DFT results

| Crystal | Symmetry | System | Theory | Remark | Result |
|---|---|---|---|---|---|
| AgCuInGaTe4 | I-4 | - | MPB, on r2SCAN with the gap of HSE06 | - | least pitch of two waveguides at 1550 nm 1146 nm |
| orthorhombic Ag8SiS6 | - | - | MPB, on r2SCAN with the gap of HSE06 | - | least pitch of two waveguides at 1550 nm 1407 nm |
| mercury cadmium sulfide Hg2CdS3 | Cc | - | MPB, on r2SCAN+rVV10 with the gap of HSE06 | - | least pitch of two waveguides at 1550 nm 1313 nm |
| CuGa2AsTe2 | I-4m2 | - | MPB, on r2SCAN+rVV10 with the gap of HSE06 | - | least pitch of two waveguides at 1550 nm 1008 nm |
| SrSnTeO6 | P312 | gap: HSE06, wavelength: 1550, height: 310 | MPB, on r2SCAN with the gap of HSE06 | - | least pitch of two waveguides at 1550 nm 3329 nm |
| Cd2Si2AsP3 | C2 | - | MPB, on r2SCAN+rVV10 with the gap of HSE06 | - | least pitch of two waveguides at 1550 nm 1147 nm |
| zinc aluminum sulfide Zn3Al2S6 | R3 | gap: HSE06, wavelength: 1550, height: 310 | an index that was given by hand | with an index that was given by hand | least pitch of two waveguides at 1550 nm 1987 nm; highest principal refractive index at 1550 nm 2.24 |
| MgAl2SiN4 | I-42m | - | MPB, on r2SCAN with the gap of HSE06 | - | least pitch of two waveguides at 1550 nm 2440 nm |
| AgGaTeSe | I212121 | - | MPB, on r2SCAN+rVV10 with the gap of HSE06 | - | least pitch of two waveguides at 1550 nm 1269 nm |
| Ga2CS | I-42d | - | MPB, on r2SCAN with the gap of HSE06 | - | least pitch of two waveguides at 1550 nm 1466 nm |
| Ag2CdSiSeS3 | Pc | - | MPB, on r2SCAN+rVV10 with the gap of HSE06 | - | least pitch of two waveguides at 1550 nm 1681 nm |
| Al4Se3S | P63mc | - | MPB, on r2SCAN+rVV10 with the gap of HSE06 | - | least pitch of two waveguides at 1550 nm 1609 nm |
| GaSiTe | R-3m | - | MPB, on r2SCAN+rVV10 with the gap of HSE06 | - | least pitch of two waveguides at 1550 nm 1131 nm |
| cadmium zinc selenide Cd4ZnSe5 | R3m | - | MPB, on r2SCAN with the gap of HSE06 | - | least pitch of two waveguides at 1550 nm 1603 nm |
| Al2CS | I-42d | - | MPB, on r2SCAN with the gap of HSE06 | - | least pitch of two waveguides at 1550 nm 1688 nm |
| In4Te3S | P63mc | gap: G0W0, wavelength: 1550, height: 310 | MPB, on r2SCAN+rVV10 with the gap of G₀W₀@r2SCAN | - | least pitch of two waveguides at 1550 nm 1163 nm |